Simulation summary

| Crystal | Space group | Case | expt. | Functional | Remark | Surface energy [J/m2] |
|---|---|---|---|---|---|---|
| LiCaAs (lithium calcium arsenide) | P4/nmm | (100) surface, slab thickness = 10.5 Å | - | r²SCAN | - | 0.9 |
| NiCu5 intermetallic | C2/m | (100) surface, slab thickness = 3.8 Å | - | GGA-PBEsol | - | 1.9 |
| molybdenum(IV) oxide | Fm-3m | (111) surface, slab thickness = 8.5 Å | - | DFT-LDA | doubtful: it includes the strain energy of another functional's geometry | 1.5 |
| SrIr2In2 | P4/nmm | (100) surface, 9.0 Å film | - | r²SCAN | - | 0.9 |
| LaY5Sb6 (lanthanum yttrium antimonide) | C2/m | (010) surface, slab thickness = 6.5 Å | - | PET-MAD-S 1.6 (machine-learned potential) | - | 1.2 |
| MoZn3 intermetallic | P6_3/mmc | (0001) surface, slab thickness = 4.4 Å | - | GGA-PBEsol | - | 1.7 |
| Rh3Ni intermetallic | Pm-3m | (111) surface, slab thickness = 6.4 Å | - | HSE | doubtful: it includes the strain energy of another functional's geometry | 1.7 |
| ZnVO3 | Cmcm | (010) surface, 15.2 Å film | - | HSE | - | 0.7 |
| RuCo3Cu intermetallic | R3m | (11-20) surface, slab thickness = 7.6 Å | - | GGA-PBEsol | - | 2.6 |
| MgYAu2 intermetallic | P6_3/mmc | (10-10) surface, slab thickness = 4.0 Å | - | r2SCAN+SOC | doubtful: it includes the strain energy of another functional's geometry | 1.5 |
| aluminum(III) oxide | P2_1/c | (001) surface, slab thickness = 10.1 Å | Al2O3 (phase not stated): mean surface energy = 0.905 J/m² (face) | rigid-ion Morse (force field) | - | 2.1 |
| ordered Cd0.5Hg0.5Se0.5Te0.5 | Pmc2_1 | (010) surface, slab thickness = 7.7 Å | - | DFT-LDA | doubtful: it includes the strain energy of another functional's geometry | 0.3 |
| L12 ZrPt3 | Pm-3m | (111) surface, slab thickness = 4.6 Å | - | r2SCAN+D3(BJ) | - | 2.3 |
| PtPd5 intermetallic | C2/m | (010) surface, slab thickness = 12.4 Å | - | optB86b-vdW | doubtful: it includes the strain energy of another functional's geometry | 2.0 |
| SrPdSb (strontium palladium antimonide) | P-6m2 | (11-20) surface, slab thickness = 9.1 Å | - | PET-OMat-S (machine-learned potential) | - | 0.7 |
| Cs2RuO2Cl4 | I4/mmm | (101) surface, 11.6 Å film | - | HISS+SOC | doubtful: it includes the strain energy of another functional's geometry | 0.1 |
| Sr3AsSb | Pmmn | (100) surface, slab thickness = 4.7 Å | - | mBEEF | doubtful: it includes the strain energy of another functional's geometry | 0.6 |
| WTiSi2 (tungsten titanium silicide) | Pmn2_1 | (100) surface, slab thickness = 6.0 Å | - | GGA-PBEsol | - | 2.1 |
| Sc2MoGa5 intermetallic | I4mm | (100) surface, slab thickness = 9.2 Å | - | PET-OMAD-S (machine-learned potential) | - | 1.4 |
| Y3ScAg2 intermetallic | P4/mmm | (110) surface, slab thickness = 10.0 Å | - | r²SCAN | - | 1.0 |
| CdHg2S2Se | Cmc2_1 | (010) surface, slab thickness = 7.3 Å | - | r2SCAN+SOC | doubtful: it includes the strain energy of another functional's geometry | 0.2 |
| ScFe6Ge6 (scandium iron germanide) | P6/mmm | (10-11) surface, slab thickness = 7.5 Å | - | GGA-PBEsol | not the ground state | 1.8 |
| ordered Cd0.8Hg0.2S0.4Se0.6 | R3m | (11-20) surface, slab thickness = 8.5 Å | - | Stillinger-Weber (force field) | - | 0.8 |
| Ba2ThCu2Se5 (barium thorium copper selenide) | C2/m | (010) surface, slab thickness = 8.4 Å | - | HSE | - | 0.6 |
| ordered MgIn0.8Al0.2 | P4/mmm | (101) surface, slab thickness = 9.4 Å | - | optB88-vdW | doubtful: it includes the strain energy of another functional's geometry | 0.7 |
| ZrFe4Si2 | P42/mnm | (001) surface, 5.5 Å film | - | PET-OMat-S (machine-learned potential) | - | 2.5 |
| YCu3Ga2 intermetallic | P6_3/mmc | (10-10) surface, slab thickness = 3.5 Å | - | PET-OMAD-S (machine-learned potential) | - | 1.5 |
| Y6In2C | Fm-3m | (111) surface, 16.8 Å film | - | GGA-PBEsol | - | 1.1 |
| Ni3Sn4 intermetallic | R-3m | (0001) surface, slab thickness = 8.7 Å | - | SevenNet-0 (machine-learned potential) | - | 0.5 |
| Ba6PdAg5 intermetallic | Cmmm | (100) surface, slab thickness = 8.4 Å | - | MACE-MPA-0 (machine-learned potential) | - | 0.4 |
| ZrS2 | Fd-3m | (001) surface, 10.3 Å film | - | HSE | - | 0.5 |
| CoCu3Al4 intermetallic | P4/mmm | (110) surface, slab thickness = 6.2 Å | - | WC | doubtful: it includes the strain energy of another functional's geometry | 1.6 |